{"formula": "hexagonal iron lead germanide (Fe3PbGe2)", "sg": "P-6m2", "xc": "PBEsol", "lowest ω_opt(Γ) (< 0 if imaginary) [cm⁻¹]": 96.40}
{"formula": "cubic cesium rubidium vanadium nitride (CsRbV2N4)", "sg": "F-43m", "case": "under uniaxial strain of -2% in the [110] direction", "xc": "PET-OMAD-S (machine-learned potential)", "lowest ω_opt(Γ) (< 0 if imaginary) [cm⁻¹]": -39.45}
{"formula": "trigonal lanthanum yttrium oxide (La2YO3)", "sg": "P-3m1", "case": "under biaxial strain of +1.2% in the (0001) plane", "xc": "MACE-MPA-0 (machine-learned potential)", "lowest ω_opt(Γ) (< 0 if imaginary) [cm⁻¹]": 96.29}
{"formula": "orthorhombic magnesium tungsten oxide (Mg2WO5)", "sg": "Cmcm", "xc": "r2SCAN+D3(BJ)-ATM", "lowest ω_opt(Γ) (< 0 if imaginary) [cm⁻¹]": 22.42, "average electronic part of the relative permittivity": 3.857, "polarization-averaged long-wavelength refractive index": 1.964}
{"formula": "orthorhombic Mg2CdNi3Zn2 intermetallic", "sg": "Immm", "xc": "PBEsol", "lowest ω_opt(Γ) (< 0 if imaginary) [cm⁻¹]": 83.80}
{"formula": "CsKRb2Mg4As4", "sg": "I4mm", "xc": "HSE06", "lowest ω_opt(Γ) (< 0 if imaginary) [cm⁻¹]": 61.32}
{"formula": "orthorhombic CaSeSnTe", "sg": "Pmm2", "xc": "SevenNet-0 (machine-learned potential)", "lowest ω_opt(Γ) (< 0 if imaginary) [cm⁻¹]": 28.25}
{"formula": "tetragonal magnesium beryllium zinc sulfide (MgBe2ZnS4)", "sg": "P-42m", "xc": "B3PW91", "lowest ω_opt(Γ) (< 0 if imaginary) [cm⁻¹]": 118.0}
{"formula": "orthorhombic As3Ga4N", "sg": "Amm2", "case": "in the Al4NAs3 lattice", "xc": "SevenNet-0 (machine-learned potential)", "lowest ω_opt(Γ) (< 0 if imaginary) [cm⁻¹]": 49.83}
{"formula": "orthorhombic rubidium lithium fluoride (RbLi2F3)", "sg": "Immm", "xc": "LDA", "lowest ω_opt(Γ) (< 0 if imaginary) [cm⁻¹]": 118.9}
{"formula": "hexagonal In3NP2", "sg": "P6_3mc", "xc": "PBEsol", "lowest ω_opt(Γ) (< 0 if imaginary) [cm⁻¹]": 31.39}
{"formula": "monoclinic zirconium molybdenum sulfide (ZrMoS4)", "sg": "Pm", "xc": "GFN1-xTB (tight binding)", "remark": "doubtful: it relaxed to a cell whose proportions differ from the given one's by over 8%", "lowest ω_opt(Γ) (< 0 if imaginary) [cm⁻¹]": 104.1}